Calculations on awaruite (Ni3Fe) (+2.4% biaxial strain parallel to (001), zero out-of-plane strain) with MACE-MPA-0 (machine-learned potential) (remark: without LO-TO splitting) yield a highest-frequency Γ mode without LO–TO splitting of 240 cm^-1.
With DFT (PBEsol), we obtain for VCrIr3Mn3 (space group P-6m2) (+2% uniaxial strain along [11-20], other dimensions held) (remark: doubtful: the cells may be in different spin or electronic states, so their differences needn't come from the stated change) an electronic density of states near the Fermi level (within about 0.2 eV) of 1.187 states/eV per atom, a strain energy E_s of 3.113 meV atom⁻¹ and a uniaxial stress σ (positive in tension) of 6.416 GPa.
With DFT (PBEsol), we obtain for InAl2AsP2 (space group P3m1, No. 156) a lowest zone-center optical phonon frequency (negative if imaginary) of 54.48 cm^-1.
Calculations on SrHfPd2Al (space group I-4m2, No. 119) with rVV10 yield a V/N of 22.4 Å³ per atom.
With PBEsol+DMFT, we obtain for TiO (space group P-62m) (-2.4% biaxial strain in the (10-10) plane, other dimensions held) a largest long-lived d-shell local moment in the paramagnetic state of 0.037 Bohr magnetons, a max. instantaneous d moment of 1.482 Bohr magnetons and a quasiparticle mass enhancement factor m*/m_b of 1.192.
Calculations on CaMg5P4 (space group P-3m1, No. 164) with DFT (PBEsol) yield an elastic constant C13 of 31.87 GPa, an elastic constant C33 of 101.6 GPa, an elastic constant C44 of 38.99 GPa, a Voigt-Reuss-Hill Poisson ratio ν_VRH of 0.259, a longitudinal wave velocity of the polycrystalline aggregate of 6.839 km/s and a speed of sound (shear waves, polycrystal) of 3.899 km/s.
Calculations on L10 VIr (space group P4/mmm, No. 123) with hybrid DFT (HSE06) yield an electronic density of states near the Fermi level (within about 0.2 eV) of 0.770 states/eV per atom and a ⟨v_F⟩ of 5.889 10⁵ m/s.
Calculations on Mo3RhPt2 (space group P4/mmm, No. 123) with PBEsol+SOC yield a calculated bandgap energy of 0.00 eV.
Calculations on ZrWS2Te2 (space group P3m1, No. 156) (at a pressure of 6 GPa) with DFT (LDA) yield a V/N of 20.2 Å³ per atom.
Calculations on CoPdNi4 (space group Cmmm) (+0.75% biaxial strain in the (001) plane) with r²SCAN+rVV10 yield a magnetic moment per atom of 0.89 Bohr magnetons per atom.
With DFT (PBEsol), we obtain for Zn4Hg2Se2TeS3 (space group C2, No. 5) a ⟨d_NN⟩ (Zn site, 4-fold coordination) of 2.437 Å.
Calculations on Ge5Si (space group P-3m1, No. 164) with DFT (r2SCAN) yield a V/N of 22.3 Å³ per atom.